| compound | system | theory | remark | shortest bond length O-Cu [Å] | longest bond length O-Cu [Å] | bond length O-B (to the adsorbate) [Å] |
|---|---|---|---|---|---|---|
| clean Cu2O(111) slab | surface O atom (bonded to 3 Cu, and to B of the adsorbate; 0.1 Å below the adsorbate-free surface's top heavy atom) beside reacted B2H6 (rearranged), coverage 0.81 per nm² | r²SCAN+rVV10 | another termination may be more stable; the surface is metastable, as it has a lower form; includes a rearrangement of the slab; other products may be lower | 1.86 | 1.89 | 1.49 |